First-principles data

compound & space group & case & functional & longitudinal elastic constant c$_l$ (input to AMSET) [GPa] \\
\hline
Hg$_2$SiTe$_4$ & I$\bar{4}$, no. 82 & temperature: 600, bands: hse06, carriers: electrons, doping: 19 & strained cells' stresses (r²SCAN+rVV10) & 56 \\
Al$_2$BiAs & I$\bar{4}$2d, no. 122 & - & strained cells' stresses (r²SCAN+rVV10) & 106 \\
Ag2MgSiTe4 & I-42m & temperature: 600, bands: hse06, carriers: holes, doping: 19 & strained cells' stresses (r²SCAN) & 63 \\
ZnRh$_2$Se$_4$ & Fd$\bar{3}$m, no. 227 & temperature: 600, carriers: electrons, doping: 19 & strained cells' stresses (r²SCAN+rVV10) & 151 \\
Hg$_3$ZnS$_4$ & I$\bar{4}$2m, no. 121 & temperature: 600, bands: hse06, carriers: electrons, doping: 19 & strained cells' stresses (r²SCAN+rVV10) & 89 \\
CdAs$_4$ & P4$_1$2$_1$2, no. 92 & temperature: 300, bands: hse06, carriers: holes, doping: 19 & strained cells' stresses (r²SCAN+rVV10) & 85 \\
Cu$_4$CdZnSn$_2$S$_8$ & P$\bar{4}$2m, no. 111 & - & strained cells' stresses (r²SCAN) & 112 \\
PbSn2Te3 & Cmc21 & temperature: 600, bands: hse06, carriers: holes, doping: 19 & strained cells' stresses (r²SCAN+rVV10) & 44 \\
Au$_2$InGaTe$_4$ & I222, no. 23 & temperature: 600, bands: hse06, carriers: electrons, doping: 19 & strained cells' stresses (r²SCAN) & 31 \\
Li$_2$HgSiTe$_4$ & I$\bar{4}$2m, no. 121 & temperature: 600, bands: hse06, carriers: electrons, doping: 19 & strained cells' stresses (r²SCAN+rVV10) & 47 \\
marcasite iron ditelluride & Pnnm, no. 58 & temperature: 300, carriers: electrons, doping: 19 & DFT (r2SCAN) & 204 \\
MgCdZn$_2$Sb$_4$ & P2$_1$, no. 4 & temperature: 900, bands: hse06, carriers: holes, doping: 19 & strained cells' stresses (r²SCAN) & 84 \\
BeSnSb$_2$ & I$\bar{4}$2d, no. 122 & - & strained cells' stresses (r²SCAN+rVV10) & 100 \\
Ag$_2$HgSiTe$_4$ & Pmn2$_1$, no. 31 & - & strained cells' stresses (r²SCAN) & 62 \\
half-Heusler TiCoAs & F$\bar{4}$3m, no. 216 & temperature: 300, bands: hse06, carriers: holes, doping: 19 & strained cells' stresses (r²SCAN) & 311 \\
α-SnSe & Pnma & - & strained cells' stresses (r²SCAN+rVV10) & 56 \\